First-principles data

When a tin-for-germanium substitution next to a silicon vacancy defect (Sn_Ge–Vac_Si) in zincblende Si₀.₅Ge₀.₅ (an ordered alloy, charge 0, spin 1, about C3v symmetry, nucleus: Ge with 4 Si at 2.39 to 2.41 Å, 4.01 Å from the atom with the most spin, mean of 6 alike) is calculated with DD-PBE0 on HSE06 geometries (remark: the ground state is unsure; probably depends on the cell's size; the isotropic part lacks core polarization), the isotropic ⁷³Ge hyperfine constant is -1.86 MHz and the ⁷³Ge axial hyperfine parameter b (defined by A∥ = a + 2b) is -0.86 MHz.
We ran DD-r2SCAN on Au on Si's site next to interstitial Fe in diamond cubic Si (Fd-3m) (in its lowest form at each charge) (remark: the spin is unsure) and found that its lowest principal value of the force dipole tensor at defect charge q = 0 (positive when it dilates the crystal) is -2.6 eV, its middle principal value of the elastic dipole tensor P_ij at q = 0 (positive = expands the crystal) is 6.9 eV and its largest principal value of the elastic dipole tensor in charge state 0 (positive for lattice expansion) is 9.1 eV.
When the gas-phase oxidative addition Cu(hfac) + CH3OH → CuH(CH3O)(hfac) (hfac: hexafluoroacetylacetonate) is calculated with ωB97M-V//ωB97X-D3(BJ) (remark: this method missed its lab check on transition metals' reaction enthalpies; a species has a lower, rearranged form), the ΔH_rxn at 298 K is 126.9 kJ/mol, the free enthalpy of reaction Δ_rG at 100 °C and 1 bar is 189.5 kJ/mol, the free enthalpy of reaction Δ_rG at 200 °C and 1 bar is 206.9 kJ/mol, the free enthalpy of reaction Δ_rG at 300 °C and 1 bar is 224.1 kJ/mol and the free enthalpy of reaction Δ_rG at 400 °C and 1 bar is 241.2 kJ/mol.
When the gas-phase oxidative addition of SiH₄ to Ir(CH₂CHCH₂)(CO)₃ to form IrH(CH₂CHCH₂)(SiH₃)(CO)₃ is calculated with PBE0-D3(BJ)//ωB97X-D3(BJ) (remark: the same calculation in ωB97M-V missed its lab check on transition metals' reaction enthalpies), the ΔH_rxn at 298 K is -38.5 kJ/mol.
When a C atom (in C10H24N3W; bonded to N and 3 C; one of 2 alike) of reacted W(NtBu)2(NMe2)2 (split into C10H24N3W (on Mo) and C2H6N (on Mo)) on bare Mo(110) (coverage 0.65 per nm²) is calculated with PBEsol ΔSCF on r2SCAN+rVV10 geometries (remark: not checked against measurements; other products may be lower), the core-level C 1s binding-energy shift (relative to C bonded to N and 3 C in gaseous W(NtBu)2(NMe2)2, after adding the adsorbate-free surface's work function) is -0.19 eV.
When N* on Ir(111) with 2.9 pre-adsorbed CH₂CHCH₂* per nm² (simulation cell of 1.03 nm² in the surface plane) is calculated with rev-vdW-DF2, the shortest N-Ir distance (adsorbate N, surface Ir) is 1.96 angstrom.
When a freestanding (111)-oriented ZrO₂ thin film 6 cation layers thick, cut from the ferroelectric orthorhombic Pca2_1 phase ([001] polar axis, 1×2 in-plane cell, 2 × (OH⁻ added to the positive side, H⁺ to the negative side), 2 × Zr→Al substitution and 1 × O vacancy in each 92 Å² cell, dopants at mid-thickness) is calculated with r2SCAN+rVV10 (remark: not checked against measurements), the solution energy relative to corundum and monoclinic ZrO₂ is 1.718 eV per Al.
We ran ωB97M-V/SMD//B3LYP-D4 on the intermediate in the aqueous oxidation of the Si-Sb bond of SiF3-SbH2 (a cluster model of antimony-doped silicon) by peracetic acid (3 further explicit waters, etchant at 1 mol/L, multistep oxidation; at this point: adduct) and found that its Wiberg bond index of the Si–Sb bond to the leaving group is 0.86, its partial charge on the central Si from IAO population analysis is 1.64 e, its intrinsic atomic orbital (IAO) charge of the departing antimony is 0.11 e and its Wiberg bond index (WBI) for the new Si-O bond is 0.51.
When Si-O bond scission in Si(CH₃)(OH)₂-OSi(OH)₃ (low-k OSG cluster model) by aqueous HF in the presence of H₃PO₄ (associative route in 1 M pre-associated etchant with 3 extra explicit solvent waters) is calculated with PBE0-D3(BJ)/SMD//B3LYP-D4 (remark: this method missed its lab check), the ΔG_RC relative to isolated reactants (T = 25 °C) is 6.6 kJ/mol, the ΔG at 25 °C from the separated reactants to the first transition state (Si–F bond formation with hydrogen transfer) is 59.3 kJ/mol, the Gibbs free energy of the intermediate (adduct) relative to the separated reactants at 25 °C is 48.5 kJ/mol and the relative Gibbs energy of the post-reaction complex (25 °C, separated reactants as zero) is 5.1 kJ/mol.
We ran r2SCAN+rVV10 on an O atom (in C4H10O3P; bonded to H and P; donating an H bond to O) of reacted BuPO3H2 (split into C4H10O3P (on Hf) and H (on O)) on amorphous HfO₂ with 6.7 OH groups/nm² (adsorption density 0.42 nm⁻²) (remark: one small patch, and a learned potential made the glass; other products may be lower) and found that its O-H bond distance is 1.02 angstrom, its O-P bond distance is 1.56 angstrom, its H···O distance of the donated hydrogen bond is 1.57 angstrom and its perpendicular height above the outermost heavy atom of the adsorbate-free substrate is 1.2 angstrom.
We ran r2SCAN+rVV10 on the etch step *Al + *NH + HCl(g) + H2O(g) → *Al-Cl + *NH-H + H2O(g) (HCl splitting its H-Cl bond over Al and NH, with H2O as the proton's relay) on AlN(10-10) facet whose top Al atoms each carry one OH and whose top N atoms each carry one H (periodic slab with a lateral area of 0.93 nm²) (remark: the surface is metastable, as it has a lower form) and found that its zero-point correction ΔE_ZPE to the adsorption energy of the co-adsorbed reactant pair is 0.15 eV and its vibrational zero-point energy of the separated products relative to that of the separated reactants is 0.14 eV.
When a Si atom (bonded to 4 F, and to O of the surface) of intact adsorbed SiF4 on hydroxylated wurtzite ZnO(0001), with 5.6 bridging OH per nm² (coverage 0.92 per nm²) is calculated with HSE06 ΔSCF on r2SCAN+rVV10 geometries (remark: its lab check passed, but had no case like this; the slab has an unscreened polarization field; the slab's own field lowers the top's lines by roughly 0.2 eV against the substrate's; a bond of the surface opens), the Si 2p3/2 core ionization energy (relative to the vacuum level of the surface with no adsorbate, calibrated using one experimental peak) is 107.33 eV.
We ran rev-vdW-DF2//r2SCAN+rVV10 on the reaction Sn(Me2amd)* + F* + H(Me2amd)(g) → Sn(Me2amd)2* + HF(g) (Me2amd = N,N'-dimethylacetamidinate) at a top Sn atom (originally bonded to 5 O and 1 F) on fluorinated rutile SnO₂(110) slab with 9.3 surface F per nm² (lateral cell area of 1.29 nm²) (remark: not checked against measurements; a state may be metastable; sensitive to the slab's thickness) and found that its ΔE_uptake of the ligand is 0.62 eV.
We ran r2SCAN+rVV10 on the reaction Pt(MeCp)Me3 → Pt(MeCp)Me2* + Me* (dissociative adsorption) on bare Ru(0001) (1.01 nm² cell) (remark: not checked against measurements) and found that its adsorption energy prior to reaction, negative for binding is -1.77 eV.
When perovskite CaTiO₃ with 3 Ca replaced by Nd and 3 Ti by Al in a supercell of 8 formula units (one quasi-random atomic arrangement, lattice vectors frozen at their stress-free values, symmetry P1, pseudo-cubic axes a, b, c from shortest to longest, one domain at 0 K) is calculated with r2SCAN+rVV10 with PBEsol's Born charges and ε∞ (remark: this method missed its lab check; the perovskite cell's tilts and polarity may come from its cation order; the cell is polar, so this may be a frozen ferroelectric's response; r2SCAN+rVV10 overestimates undoped CaTiO3's permittivity), the average static permittivity ⟨ε_s⟩ is 56.2, the static relative permittivity along the a axis is 64.4, the static permittivity ε_b is 65.3 and the static permittivity ε_c is 38.9.
We ran PBEsol on HSE06 geometries on an aluminum-for-zirconium substitution next to a chlorine-for-oxygen substitution (Al_Zr–Cl_O) in m-ZrO₂ (charge +1, spin 1/2, on the O site with 3 Zr at a mean 2.09 Å, about C1 symmetry, nucleus: O with 3 Zr at 2.06 to 2.17 Å, 2.65 Å from the atom with the most spin) (remark: this charge is never the stable one) and found that its isotropic hyperfine parameter a for ¹⁷O is -6.83 MHz, its anisotropic part b of the ¹⁷O hyperfine interaction (A∥ = a_iso + 2b) is -15.7 MHz and its net spin within the atom's Voronoi cell is 0.102 electrons.